Computed values

C₆H₁₂N₂O₃ [P1̄]
functional: r2SCAN+rVV10
closest H–O contact distance: 0.97 Å
closest H–N contact distance: 1.02 Å
closest C–H contact distance: 1.09 Å
closest C–O contact distance: 1.24 Å
closest C–N contact distance: 1.33 Å

HfZrTi2P2 [I4mm]
functional: r²SCAN
EFG tensor eigenvalue Vzz for Hf: -15.5 ×10²¹ V/m²
ηQ(Hf): 0.00
magnitude of e²qQ/h at the Hf site: 1261 MHz
max. NQR freq. (Hf): 270 MHz
EFG tensor eigenvalue Vzz for Zr: -5.91 ×10²¹ V/m²
ηQ(Zr): 0.00

chalcopyrite AlGaN₂
functional: r²SCAN
EFG tensor eigenvalue Vzz for Ga: 0.54 ×10²¹ V/m²
ηQ(Ga): 0.00
magnitude of e²qQ/h at the Ga site: 2.22 MHz
max. NQR freq. (Ga): 1.11 MHz
EFG tensor eigenvalue Vzz for Al: -0.21 ×10²¹ V/m²
ηQ(Al): 0.00

Au₂BaTe₂S₆ [P1̄]
functional: r2SCAN+rVV10
G: 5.3 GPa
tensile modulus: 13.7 GPa
Poisson coefficient: 0.28
density ρ: 4.84 g/cm3
B: 6.2 GPa
elastic anisotropy index Aᵁ: 9.2

MgTi₂O₁₀P₂ [Fdd2]
functional: r²SCAN
average Mg Bader charge: 1.80 e
average Ti Bader charge: 2.36 e
average P Bader charge: 3.89 e
average O Bader charge: -1.43 e

Cu₃CeRb₂F₁₂ [Cm]
functional: r²SCAN
closest Cu–F contact distance: 1.88 Å
closest Ce–F contact distance: 2.17 Å
closest Rb–F contact distance: 2.91 Å

CaSiF6 [R-3]
functional: r²SCAN
G: 19.9 GPa
tensile modulus: 38.2 GPa
Poisson coefficient: -0.04
density ρ: 2.80 g/cm3
B: 8.3 GPa
elastic anisotropy index Aᵁ: 7.8
lab value: CaSiF6 (phase not stated): density 2.66 g/cm³ (291 K)

GaY₃N [Pm3̄m]
functional: r²SCAN
bulk modulus: 95 GPa

LiKI₂ [Cmcm]
functional: HSE
calculated lowest direct bandgap: 4.89 eV
calculated band gap in the presence of spin-orbit coupling: 4.63 eV
calculated smallest same-k valence-to-conduction gap with SOC: 4.63 eV

manganese(II) titanate [Cmcm]
functional: r2SCAN+U
electron band mass: 1.90 mₑ

FeC₆O₄Cl₂·3H₂O [C2/c]
functional: r2SCAN+U+rVV10
Bader volume averaged over Fe sites: 9.8 Å³
Bader volume averaged over H sites: 1.8 Å³
Bader volume averaged over C sites: 7.7 Å³
Bader volume averaged over O sites: 15.7 Å³
Bader volume averaged over Cl sites: 26.3 Å³

SnHf₂ [Cmmm]
functional: r²SCAN
imaginary part of the dielectric constant due to interband transitions at 3 eV: 14
imaginary part of the dielectric constant due to interband transitions at 5 eV: 11

K2WF7 [C2/c]
functional: r2SCAN+U shifted to the HSE06 gap
calculated excess of the optical onset over the energy gap: 3.73 eV
direct absorption edge (α = 10 μm⁻¹): 6.00 eV
coefficient of direct absorption for 589 nm light: 0.33 per μm
theoretical maximum power conversion efficiency of a 0.5 μm thick solar cell from direct absorption: 1.8 %

CaMg2Sn2 [I4/mmm]
functional: r²SCAN
magnitude of e²qQ/h at the Mg site: 1.02 MHz
max. NQR freq. (Mg): 0.305 MHz
EFG tensor eigenvalue Vzz for Sn: 14.0 ×10²¹ V/m²
ηQ(Sn): 0.00

ZnSc₃C₂ [P6₃/mmc]
functional: r²SCAN
EFG tensor eigenvalue Vzz for Zn: 2.06 ×10²¹ V/m²
ηQ(Zn): 0.00
magnitude of e²qQ/h at the Zn site: 6.07 MHz
max. NQR freq. (Zn): 1.82 MHz
EFG tensor eigenvalue Vzz for C: 1.03 ×10²¹ V/m²
ηQ(C): 0.00

GaVI4 [P2/m]
functional: r2SCAN+U+rVV10
magnitude of e²qQ/h at the V site: 0.542 MHz
max. NQR freq. (V): 0.115 MHz

Te₂SO₇ [Pmn2₁]
functional: r2SCAN+rVV10
elastic tensor component C44: 28.2 GPa
elastic tensor component C55: 28.4 GPa
elastic tensor component C66: 24.1 GPa

Au2MnIn [Fm-3m]
functional: r²SCAN
ωp: 7.60 eV
root mean square (RMS) electron velocity on the Fermi surface: 10.5 ×10⁵ m/s
product of electrical resistivity ρ and carrier mean free path λ: 9.64 ×10⁻¹⁶ Ω m²
current spin polarisation P: 22 %

In₃BiS₄ [Cc]
functional: r2SCAN+rVV10 shifted to the HSE06 gap
n (λ = 589 nm, E at 4° to a): 3.43
RI at 589 nm (close to the ab-plane normal): 3.90
real part of the refractive index for E ∥ b at 589 nm: 4.09

AlGaZnS₄ [I4̄]
functional: r²SCAN
average Zn Bader charge: 0.97 e
average Ga Bader charge: 1.33 e
average Al Bader charge: 2.34 e
average S Bader charge: -1.16 e

MgLaSi [P4/nmm]
functional: r²SCAN
ρλ figure of merit along the worst transport axis: 64.9 ×10⁻¹⁶ Ω m²
current spin polarisation P: 30 %

GeSi₃O₈ [P3₂21]
functional: r²SCAN
energy separation between the two highest valence bands: 0.00 eV

Tl2TeBr [Cmcm]
functional: r2SCAN+rVV10
heat of formation: -0.6 eV per atom

Fe₂₁O₂₃ [P1]
functional: r2SCAN+U
conduction-band density-of-states effective mass: 19 mₑ
effective density of states in the conduction band at 300 K: 2e+21 cm^-3
gap to the next-higher conduction band in the same spin channel: 0.03 eV
density-of-states mass md* for holes: 17 mₑ
effective valence band density of states (300 K): 1.7e+21 cm^-3
valence-band separation Ev1 − Ev2 within the VBM spin channel: 0.02 eV

barium calcium fluoroborate [Cm]
functional: r²SCAN
closest B–O contact distance: 1.38 Å
closest Ca–F contact distance: 2.20 Å
closest Ba–O contact distance: 2.68 Å
closest Ba–F contact distance: 2.72 Å

NbTiSe₄ [P2/m]
functional: r2SCAN+rVV10
unscreened free-carrier plasma energy ħω_p: 3.36 eV
smallest principal value of unscreened ħω_p: 1.21 eV
lowest plasmon frequency: 20.26 eV
fraction of incident sunlight absorbed by an opaque specimen: 58 %
T_lum (film thickness 10 nm): 59 %
energy width ΔE of the hyperbolic window: 0.31 eV

Y3Mg3N [Fd-3m]
functional: r²SCAN
imaginary part of the dielectric constant due to interband transitions at 3 eV: 9.3
imaginary part of the dielectric constant due to interband transitions at 5 eV: 5.3

CrSeS [P3̄m1]
functional: r2SCAN+rVV10 shifted to the HSE06 gap
ordinary-ray index of refraction at a wavelength of 589 nm: 4.59
refractive index along the c axis at 589 nm: 3.55

WAcO₄F [C2/m]
functional: r²SCAN
volume per atom: 20 A^3/atom

Pd₂N₂F₃ [C2/m]
functional: r2SCAN+rVV10 shifted to the HSE06 gap
n (λ = 589 nm, E at 20° to a): 1.34
real part of the refractive index for E ∥ b at 589 nm: 1.64
refractive index n for 589 nm light polarised at 36° to the c axis: 2.34

Ca2Au5Si3 [Cmc21]
functional: r²SCAN
Bader volume averaged over Ca sites: 12.9 Å³
Bader volume averaged over Au sites: 23.8 Å³
Bader volume averaged over Si sites: 15.5 Å³

CuFe₄Mo [F4̄3m]
functional: r²SCAN
R at λ = 450 nm: 59 %
R at λ = 550 nm: 56 %
R at λ = 633 nm: 58 %
R at λ = 650 nm: 58 %